DFT results

r²SCAN gives Re in Ru at 800 K a grain boundary segregation free energy of -0.053 eV, a minimum segregation energy of -0.050 eV and a ΔV per solute atom of 1.091 Å3.
r²SCAN predicts that a solid solution of mercury in silver at a temperature of 650 K has a grain boundary segregation free energy of -0.141 eV, a minimum segregation energy of -0.223 eV and a ΔV per solute atom of 4.005 Å3.
r²SCAN predicts that K in Ta at 800 K has a grain boundary segregation free energy of -1.885 eV, a minimum segregation energy of -2.056 eV and a ΔV per solute atom of 9.411 Å3.
r²SCAN gives the Ru impurity in HCP Co at T = 450 K a grain boundary segregation free energy of -0.178 eV, a minimum segregation energy of -0.290 eV and a ΔV per solute atom of 4.469 Å3.
r²SCAN gives a solid solution of zirconium in palladium at a temperature of 850 K a grain boundary segregation free energy of 0.013 eV, a minimum segregation energy of -0.198 eV and a ΔV per solute atom of 4.656 Å3.
r²SCAN predicts that Mn in Ag at 450 K has a grain boundary segregation free energy of -0.013 eV, a minimum segregation energy of -0.025 eV and a ΔV per solute atom of -1.142 Å3.
r²SCAN predicts that a solid solution of vanadium in silver at a temperature of 600 K has a grain boundary segregation free energy of -0.035 eV, a minimum segregation energy of -0.056 eV and a ΔV per solute atom of -0.747 Å3.
r²SCAN gives a solid solution of magnesium in tungsten at a temperature of 900 K a grain boundary segregation free energy of -0.726 eV, a minimum segregation energy of -0.927 eV and a ΔV per solute atom of 0.286 Å3.
r²SCAN predicts that a solid solution of lead in nickel at a temperature of 900 K has a grain boundary segregation free energy of -1.082 eV, a minimum segregation energy of -1.437 eV and a ΔV per solute atom of 11.766 Å3.
r²SCAN gives a solid solution of silicon in tantalum at a temperature of 650 K a grain boundary segregation free energy of -1.446 eV, a minimum segregation energy of -1.652 eV and a ΔV per solute atom of -4.976 Å3.
r²SCAN gives a solid solution of zinc in tantalum at a temperature of 800 K a grain boundary segregation free energy of -0.915 eV, a minimum segregation energy of -0.935 eV and a ΔV per solute atom of -3.460 Å3.
r²SCAN predicts that Rh in Ni at 850 K has a grain boundary segregation free energy of -0.238 eV, a minimum segregation energy of -0.447 eV and a ΔV per solute atom of 4.213 Å3.
r²SCAN predicts that a solid solution of tantalum in silver at a temperature of 500 K has a grain boundary segregation free energy of -0.134 eV, a minimum segregation energy of -0.176 eV and a ΔV per solute atom of 0.152 Å3.
r²SCAN predicts that a solid solution of boron in molybdenum at a temperature of 600 K has a grain boundary segregation free energy of -3.195 eV, a minimum segregation energy of -3.910 eV and a ΔV per solute atom of 9.772 Å3.
r²SCAN predicts that H in Pd at 550 K has a grain boundary segregation free energy of -0.085 eV, a minimum segregation energy of -0.282 eV and a ΔV per solute atom of 3.888 Å3.
r²SCAN predicts that a solid solution of fluorine in aluminum at a temperature of 800 K has a grain boundary segregation free energy of -0.793 eV, a minimum segregation energy of -0.688 eV and a ΔV per solute atom of 4.626 Å3.
r²SCAN gives Zr in Cu at 500 K a grain boundary segregation free energy of -1.062 eV, a minimum segregation energy of -1.217 eV and a ΔV per solute atom of 11.840 Å3.
r²SCAN predicts that a solid solution of platinum in nickel at a temperature of 550 K has a grain boundary segregation free energy of -0.341 eV, a minimum segregation energy of -0.669 eV and a ΔV per solute atom of 5.934 Å3.
r²SCAN predicts that a solid solution of nickel in aluminum at a temperature of 500 K has a grain boundary segregation free energy of -0.632 eV, a minimum segregation energy of -0.988 eV and a ΔV per solute atom of -9.049 Å3.
r²SCAN predicts that a solid solution of manganese in copper at a temperature of 900 K has a grain boundary segregation free energy of -0.244 eV, a minimum segregation energy of -0.346 eV and a ΔV per solute atom of 3.477 Å3.
r²SCAN gives a solid solution of tellurium in silver at a temperature of 800 K a grain boundary segregation free energy of -0.304 eV, a minimum segregation energy of -0.598 eV and a ΔV per solute atom of 11.681 Å3.
r²SCAN predicts that a solid solution of mercury in ruthenium at a temperature of 600 K has a grain boundary segregation free energy of -0.907 eV, a minimum segregation energy of -1.219 eV and a ΔV per solute atom of 5.719 Å3.
r²SCAN predicts that a solid solution of phosphorus in cobalt at a temperature of 400 K has a grain boundary segregation free energy of -1.166 eV, a minimum segregation energy of -1.377 eV and a ΔV per solute atom of -0.524 Å3.
r²SCAN predicts that a solid solution of iridium in ruthenium at a temperature of 900 K has a grain boundary segregation free energy of -0.118 eV, a minimum segregation energy of -0.123 eV and a ΔV per solute atom of 0.677 Å3.